Calculated properties

1. Cs2TlCoF6 in Fm-3m: r²SCAN+U calculated Eg (direct) 1.56 eV
2. K3Ag3Sb2 in R-3m: HSE06 hybrid DFT calculated Eg (direct) 1.74 eV
3. LiMnRuBr6 in P-1: r²SCAN+U+rVV10 calculated Eg (direct) 0.38 eV
4. Cu2Mg2S3 in R-3m: HSE06 hybrid DFT calculated Eg (direct) 2.72 eV
5. Zn4TlP3 in P4/mmm: r2SCAN meta-GGA calculated Eg (direct) 0.47 eV
6. LaBiAl2O6 in Imm2: HSE06 hybrid DFT calculated Eg (direct) 5.00 eV, ρ 7.57 g cm⁻³, energy above the lowest-energy combination of other phases 43 meV atom⁻¹
7. CuMg2BSe4 in Pc: HSE06 hybrid DFT calculated Eg (direct) 2.81 eV
8. KClO4 in Pnma: r2SCAN meta-GGA calculated Eg (direct) 6.78 eV [experimental value: band gap 6.0 eV (approximate value)]
9. MgAl2P2 in R-3m: HSE06 hybrid DFT calculated Eg (direct) 2.34 eV
10. NaTaO2 in P-6m2: HSE06 hybrid DFT calculated Eg (direct) 2.72 eV, ρ 9.01 g cm⁻³
11. AcBiFe2O6 in Cm: HSE06 hybrid DFT calculated Eg (direct) 3.50 eV
12. CoSnWO6 in P4_2nm: r²SCAN+U calculated Eg (direct) 2.15 eV
13. AlO(OH) in Pmn21: HSE06 hybrid DFT calculated Eg (direct) 7.95 eV
14. HgBr in I4/mmm: HSE06 hybrid DFT calculated Eg (direct) 3.48 eV
15. SrCa(CO3)2 in P21: HSE06 hybrid DFT calculated Eg (direct) 7.06 eV
16. Sr2FeAlO5 in Ima2: r²SCAN+U calculated Eg (direct) 2.30 eV
17. RbCoF4 in P4/mbm: r²SCAN+U calculated Eg (direct) 2.57 eV
18. Mn3Cr2S6 in P-3m1: r²SCAN+rVV10 calculated Eg (direct) 1.29 eV
19. RbAuI3 in I4/mmm: HSEsol calculated Eg (direct) 0.99 eV, ρ 5.52 g cm⁻³, energy above the lowest-energy combination of other phases 13 meV atom⁻¹
20. MgAl2Cl8 in C2/c: r²SCAN+rVV10 calculated Eg (direct) 5.90 eV
21. Co2(PO4)F in I4_1/amd: r²SCAN+U+rVV10 calculated Eg (direct) 3.39 eV
22. Pb3S2Br2 in R-3m: HSE06 hybrid DFT calculated Eg (direct) 1.61 eV
23. Tl2CdTe4 in I-42d: HSE06 hybrid DFT calculated Eg (direct) 0.34 eV
24. LiSc2BCl2 in P-3m1: HSE06 hybrid DFT calculated Eg (direct) 0.58 eV